- SO2 [Aea2], +1.6% uniaxial strain along [100], other dimensions held: B1WC calculated minimum direct band gap 5.018 eV, optical transition energy (median) 11.23 eV
- ordered Ta0.5Nb0.5Pd3 [P-6m2, No. 187], biaxially strained by -1% in the (11-20) plane: HSEsol+SOC near-Fermi-level density of states (DOS, window half-width ≈ 0.2 eV) 0.385 states/eV per atom